Calculated properties

amorphous SiO₂ with 4.1 × 10¹⁴ OH groups/cm², reaction O-H* + SiHCl3 → O-SiCl3* + H2 (first ligand exchange), 1.45 nm² supercell
functional: rev-vdW-DF2//r2SCAN+rVV10
remark: r2SCAN+rVV10 missed its lab check on barriers; one patch of a glass that a learned potential made
activation barrier (from the adsorbed state): 1.25 eV
transition-state energy (relative to the separated reactants): 0.62 eV
reverse barrier (from the adsorbed products): 1.71 eV
overall barrier (largest rise from any state to a later one, desorption included): 1.25 eV

H-terminated Ge(100)-(2×1) (one H per dimer atom), etch step (*Ge)2(*GeH)GeH + H(g) → (*Ge)2GeH2 + *GeH• (H• breaking the Ge-Ge dimer bond), 1.28 nm² surface cell
functional: r2SCAN+rVV10
remark: this method missed its lab check on barriers; for an etchant aimed at that atom, though a free one may go elsewhere; no saddle was found; semilocal DFT tends to lower or remove radicals' barriers
activation barrier (from the start of the path): 0.00 eV

β-Si3N4(0001) with 6.0 NH2 and 6.0 NH per nm², reaction N-H* + N-SiHCl2* → (N)2SiHCl* + HCl (later ligand exchange; following N-H* + SiHCl3 → N-SiHCl2* + HCl; the grafted Si is bonded to one NH of the surface), 1.50 nm² cell
functional: rev-vdW-DF2//r2SCAN+rVV10
remark: r2SCAN+rVV10 missed its lab check on barriers; a higher saddle may lie on the way; the saddle covers only a later part of the step
activation barrier: 1.23 eV
reverse barrier (from the adsorbed products): 0.29 eV
overall barrier (largest rise from any state to a later one, desorption included): 1.80 eV

Si(111) with one H on each top Si atom, etch step (*Si)GeH2(OH) + HF(g) → *SiH + GeH2F(OH)(g) (HF breaking the last Ge-Si back bond), 1.15 nm² surface cell
functional: rev-vdW-DF2//r2SCAN+rVV10
remark: r2SCAN+rVV10 missed its lab check on barriers
activation barrier (from the adsorbed state): 1.89 eV
transition-state energy (relative to the separated reactants): 1.36 eV
reverse barrier (from the adsorbed products): 1.75 eV

pristine TiN(100), reaction [C2H5O]* + MoOCl4 → Cl* + [C2H5O]MoOCl3 at a full inhibitor layer of ethanol (bound by EtOH → C2H5O* + ½ H2; 6.7 per nm²), 1.78 nm² supercell
functional: optB88-vdW//r2SCAN+rVV10
remark: not checked against measurements; from a constrained structure, not a true saddle; the adsorbed precursor is ionized, so this holds only at about one per cell
activation barrier (from the adsorbed state): 2.23 eV

a-InGaZnO₄ surface, OH coverage 6.9 nm⁻², reaction O-AlMeCl* + H2O → O-AlCl(OH)* + CH4 (co-reactant's ligand exchange; following O-H* + AlMe2Cl → O-AlMeCl* + CH4; the grafted Al is bonded to one O and one OH of the surface), 1.16 nm² surface cell
functional: ωB97M-V//r2SCAN+rVV10
remark: r2SCAN+rVV10 missed its lab check on barriers; a higher saddle may lie on the way; one patch of a glass that a learned potential made; other bonds change too; the barrier may be largely the molecule's release from another site
activation barrier (from the adsorbed state): 1.27 eV
transition-state energy (relative to the separated reactants): 0.36 eV
reverse barrier (from the adsorbed products): 2.09 eV
overall barrier (largest rise from any state to a later one, desorption included): 1.43 eV

OH-terminated monoclinic HfO₂(1̄11) (2.3 terminal and 2.3 bridging OH nm⁻²), reaction OH* + aniline → NHPh* + H2O, 1.31 nm² supercell
functional: HSE06-D3(BJ)//r2SCAN+rVV10
remark: r2SCAN+rVV10 missed its lab check on barriers; a lower path may exist; an unconfirmed saddle
activation barrier (from the adsorbed state): 1.16 eV
transition-state energy (relative to the separated reactants): -0.60 eV

2×1-reconstructed Si₀.₅Ge₀.₅(100) surface, one Cl per dimer atom, etch step (*Si)2(*SiCl)GeCl + Cl2(g) → (*Si)2GeCl2 + *SiCl2 (Cl2 breaking the Ge-Si dimer bond), four-coordinate germanium site, initial bond distances 2.16 Å to chlorine and 2.40, 2.41 and 2.46 Å to silicon, 1.22 nm² cell
functional: HSE06-D3(BJ)//r2SCAN+rVV10 with a ωB97M-V cluster correction
remark: r2SCAN+rVV10 missed its lab check on barriers; a lower path may exist; one random arrangement of the alloy
activation barrier (from the adsorbed state): 1.92 eV
transition-state energy (relative to the separated reactants): 1.74 eV
reverse barrier: 3.44 eV
overall barrier (largest rise from any state to a later one): 1.92 eV

amorphous Al₂O₃ with 7.2×10¹⁴ OH/cm², reaction O-H* + RuCp2 → O-Ru(C5H5)* + CpH (RuCp2 = bis(cyclopentadienyl)ruthenium), 1.11 nm² supercell
functional: HSE06-D3(BJ)//r2SCAN+rVV10
remark: r2SCAN+rVV10 missed its lab check on barriers; one patch of a glass that a learned potential made; the slab has a lower form
activation barrier (from the adsorbed state): 2.34 eV
transition-state energy (relative to the separated reactants): 1.35 eV

Mo(110) with a terrace F density of 3.6 per nm², etch step *MoO + *F → MoOF(g) (the Mo is an adatom, and takes F from the terrace), 1.12 nm² surface cell
functional: rev-vdW-DF2//r2SCAN+rVV10
remark: not checked against measurements
activation barrier: 0.30 eV
reverse barrier (from the adsorbed products): 0.58 eV

CoSi₂(111) (bare, Si-Co-Si termination), reaction H2 → H* + H*, 1.10 nm² supercell
functional: r2SCAN+rVV10
remark: this method missed its lab check on barriers
activation barrier (from the adsorbed state): 0.35 eV
transition-state energy (relative to the separated reactants): 0.30 eV

amorphous Ta2O5 with 4.7 OH per nm², reaction C4H12NOSi* + H2 → C4H13NOSi + H* at a full inhibitor layer of bis(dimethylamino)dimethylsilane (bound by SiMe2(NMe2)2 + H* → SiC4H12N* + C2H7N; 3.1 per nm²), 1.27 nm² cell
functional: optB88-vdW//r2SCAN+rVV10
remark: r2SCAN+rVV10 missed its lab check on layers' densities and losses; an unconfirmed saddle; one patch of a glass that a learned potential made; the slab has a lower form
activation barrier (from the adsorbed state): 1.72 eV
transition-state energy (relative to the separated reactants): 1.67 eV

bare W(110), reaction Mo(C6H6)2 → C12H11Mo* + H* (by C-H scission), 1.13 nm² cell
functional: optB88-vdW//r2SCAN+rVV10
remark: r2SCAN+rVV10 missed its lab check on barriers; crowded by its periodic images; the adsorbed molecule has a nearly broken bond
activation barrier (from the adsorbed state): 1.24 eV

hydroxylated ZrO₂(1̄11) in the monoclinic phase, with 4.5 bridging OH/nm², reaction O-H* + Hf(NO3)4 → O-Hf(NO3)3* + HNO3, 1.33 nm² supercell
functional: ωB97M-V//r2SCAN+rVV10
remark: r2SCAN+rVV10 missed its lab check on barriers; a higher saddle may lie on the way; a lower path may exist; includes a rearrangement of the surface; the adsorbed molecule has a nearly broken bond; the saddle may be that of another motion
activation barrier (from the adsorbed state): 1.76 eV